Computed values

Calculations on the Fm-3m NaBr(100)/R-3c GaF₃(10-14) interface with r2SCAN+rVV10 yield a separation work of 0.540 J/m^2, a smallest cross-interface atomic separation of 2.17 Å and an interface dipole potential step ΔV of -2.08 eV.
Calculations on the Fm-3m ThN(100)/I-4 Cu₂ZnSnS₄(100) interface with r2SCAN+rVV10 (remark: this method failed a lab check: work of separation) yield a separation work of 1.99 J/m^2.
With r2SCAN+rVV10, we obtain for the I4/mcm FeSn₂(110)/Pm-3m LaZn(111) interface a separation work of 2.53 J/m^2, a smallest cross-interface atomic separation of 2.56 Å and a junction contact potential of 1.02 eV.
With r2SCAN+rVV10, we obtain for Pm-3m ScRh3(100) on Pm-3m HoTl(100), fit 4 a separation work of 4.87 J/m^2, a smallest cross-interface atomic separation of 2.75 Å and a junction contact potential of 1.52 eV.
With r2SCAN+rVV10, we obtain for P-3m1 TiSe2(0001) on C2/c Ta6S(10-1) a separation work of 1.79 J/m^2, a smallest cross-interface atomic separation of 2.51 Å and a junction contact potential of 1.55 eV.
Calculations on Fm-3m NaCl(100) on Pnma CaSnO3(010) with r2SCAN+rVV10 yield a separation work of 1.16 J/m^2, a smallest cross-interface atomic separation of 2.30 Å and an interface dipole potential step ΔV of -0.611 eV.
Calculations on the Pmn2₁ WTe₂(001)/Pca2₁ HfO₂(110) interface with r2SCAN+rVV10 (remark: this method failed a lab check: work of separation) yield a separation work of 0.490 J/m^2.
With r2SCAN+rVV10, we obtain for the I4/mcm SrS₂(100)/P2₁/c TaON(111) interface a separation work of 0.944 J/m^2, a smallest cross-interface atomic separation of 2.36 Å and an interface dipole potential step ΔV of -0.545 eV.
With r2SCAN+rVV10, we obtain for the Pnna BiTaO₄(010)/P-3m1 MgBe₂N₂(0001) interface a separation work of 0.437 J/m^2, a smallest cross-interface atomic separation of 1.66 Å and an interface dipole potential step ΔV of -1.21 eV.
With r2SCAN+rVV10, we obtain for the P4/nmm BiOF(001)/F-43m CdS(100) interface a separation work of 0.436 J/m^2, a smallest cross-interface atomic separation of 2.38 Å and an interface dipole potential step ΔV of -0.511 eV.
With r2SCAN+rVV10, we obtain for the Pbca PdS₂(001)/Fd-3m Ge(110) interface, fit 2 a separation work of 0.508 J/m^2, a smallest cross-interface atomic separation of 2.26 Å and an interface dipole potential step ΔV of 0.199 eV.
With r2SCAN+rVV10, we obtain for Os(0001) on MoN-ended MoN(11−20) (δ-MoN structure) an ideal work of separation (W_sep) of 4.46 J/m^2, a work of adhesion W_ad (at most 2γ_metal) of 4.46 J/m^2, a wetting angle θ of 77.0 ° and an interlayer distance at the interface of 2.04 Å.
Calculations on the Pnma Ni₂Si(101)/R-3m Bi₂Te₂Se(0001) interface with r2SCAN+rVV10 (remark: this method failed a lab check: work of separation) yield a separation work of 1.01 J/m^2.
With r2SCAN+rVV10, we obtain for the Fm-3m ScSe(100)/Fm-3m ScS(100) interface a separation work of 0.602 J/m^2, a smallest cross-interface atomic separation of 2.82 Å and a junction contact potential of 0.186 eV.
With r2SCAN+rVV10, we obtain for the Im-3m Na(110)/Fd-3m TiW(110) [bcc (110)] interface a separation work of 1.34 J/m^2, a smallest cross-interface atomic separation of 3.04 Å and a junction contact potential of -1.70 eV.
Calculations on AgMg(110) on N-ended Ta2N(−12−11) (ε-Fe2N structure) with r2SCAN+rVV10 yield an ideal work of separation (W_sep) of 2.02 J/m^2, a work of adhesion W_ad (at most 2γ_metal) of 2.02 J/m^2, a wetting angle θ of 31.7 ° and an interlayer distance at the interface of 1.59 Å.
With r2SCAN+rVV10, we obtain for the Pm-3m MgAg(110)/I4/mcm Mo₅Si₃(100) interface a separation work of 2.65 J/m^2, a smallest cross-interface atomic separation of 2.67 Å and a junction contact potential of -0.170 eV.
Calculations on the Pnma PrScO₃(100)/P4₂/mnm SnO₂(100) interface, fit 2 with r2SCAN+rVV10 yield a separation work of 2.29 J/m^2, a smallest cross-interface atomic separation of 2.01 Å and an interface dipole potential step ΔV of -1.48 eV.
Calculations on the I4/mcm Ta₅Ge₃(211)/R-3m Th₃N₄(0001) interface with r2SCAN+rVV10 (remark: this method failed a lab check: work of separation) yield a separation work of 2.40 J/m^2.
With r2SCAN+rVV10, we obtain for the P-6m2 MoP(0001)/P6₃/mmc Tc(0001) interface, fit 2 a separation work of 5.33 J/m^2, a smallest cross-interface atomic separation of 2.51 Å and a junction contact potential of -0.511 eV.
With r2SCAN+rVV10, we obtain for the I-4 ZnAl₂Se₄(001)/I-42m Cu₂CdGeSe₄(001) interface a separation work of 1.08 J/m^2, a smallest cross-interface atomic separation of 2.35 Å and an interface dipole potential step ΔV of 1.50 eV.
Calculations on the Fdd2 PdF₄(110)/P6₃/mmc MoSe₂(0001) interface with r2SCAN+rVV10 yield a separation work of 0.531 J/m^2, a smallest cross-interface atomic separation of 2.69 Å and an interface dipole potential step ΔV of 3.42 eV.
Calculations on P6/mmm MgB2(10-10) on Fm-3m ThO2(111), fit 2 with r2SCAN+rVV10 (remark: this method failed a lab check: work of separation) yield a separation work of 1.90 J/m^2.
Calculations on Fm-3m ZrC(100) on Fd-3m LuIr2(100) with r2SCAN+rVV10 yield a separation work of 3.01 J/m^2, a smallest cross-interface atomic separation of 2.02 Å and a junction contact potential of -0.973 eV.